r²SCAN+rVV10 predicts that the reaction Hf(NMe2)4 → C8H23HfN4* + H* (by C-H scission; Hf(NMe2)4 = tetrakis(dimethylamido)hafnium) at a full inhibitor layer of acetic acid (bound by AcOH → C2H3O2* + ½ H2; 7.6 per nm²) on clean (0001) facet of Ru (A = 1.57 nm² per cell) (remark: the inhibitors move aside, over an unknown barrier) has a C–H distance between the reacting atoms in the transition state of 1.75 Å, a H–Ru distance between the reacting atoms in the transition state of 1.76 Å and a C–Ru distance between the reacting atoms in the transition state of 3.39 Å.
r2SCAN gives an O atom (bonded to 4 Ga; 3.89 Å from the defect) at an O vacancy (charge +2; the missing O was bonded to 2 In and 2 Ga; nearest metals Ga at 2.0 Å, In at 2.4 Å, In at 3.0 Å, Ga at 3.1 Å and In at 3.3 Å) in amorphous In-Ga oxide (In:Ga = 1:5) (remark: such values missed their lab check; a learned potential made the glass; includes a lasting rearrangement of the glass; the sign means little, as η is near 1) a NQCC C_Q for ¹⁷O of -2.10 MHz and a quadrupole asymmetry parameter η of 0.92.
PBEsol predicts that polar orthorhombic (Pca21) ZrO2 with Al on 6.25% of the cation sites and F on 3.12% of the anion sites (stress-free, one quasi-random Zr30Al2O62F2 cell, lowest unconstrained path found for polarization reversal in 32 formula units) (remark: not checked against measurements) has an energy barrier for polarization reversal of 35.0 meV per formula unit.
ωB97X-D3(BJ) predicts that gaseous Ga(O2CH) (name: (formato)gallium) has a Ga Hirshfeld charge of 0.35 e and a Hirshfeld charge on the formato ligand of -0.35 e.
HSE06//r²SCAN+rVV10 predicts that the reaction Cl(g) → Cl(surface) on Cl-passivated Si(111) slab, one Cl per top Si atom, with 1.7 Cl per square nanometre adsorbed on it (surface area of 1.15 nm² per cell) (remark: r2SCAN+rVV10 missed its lab check on metals; a rebuilt layer, which a real surface needn't reach) has a mean ΔE_rxn from zero up to this coverage of -1.47 eV.
r²SCAN on r²SCAN+rVV10 geometries gives a Cl atom (in ClMoO2; bonded to Mo) of the adsorbed product of the step MoO2Cl2 → MoO2Cl* + Cl* on clean h-La2O3(0001) surface (θ = 0.83 nm⁻²) (remark: the product may have lower forms; a little less sure, as it converged slowly) a Bader charge on core-ionised Cl, counting the hole's positive charge of 0.12 e and a Bader electrons gained by the adsorbate upon core-hole creation (overestimates the charge transfer) of 0.31.
r²SCAN+rVV10 predicts that the reaction GeH4(g) + Cl* → H* + GeH3Cl(g) (exchange with a surface group; the two bonds swap partners) at a surface Ge atom on Cl-covered Ge(001)-2×1 (A = 2.56 nm² per surface cell) (remark: not checked against measurements) has a surface reaction barrier from the adsorbed reactant, E_act of 1.24 eV, a saddle-point energy relative to the separated reactants of 1.12 eV, an Eb,rev referenced to the adsorbed products of 1.32 eV and an overall reaction barrier, maximum energy rise from any state to a subsequent state, including product desorption of 1.24 eV.
rev-vdW-DF2 gives SnF4 on clean Cu(111) (molecular adsorption, coverage 1.14 nm⁻²) (remark: the same calculation in r2SCAN+rVV10 missed its lab check; partly dissociated, with a bond stretched by over 18%) an adsorption energy, negative when adsorption is favourable of -2.31 eV.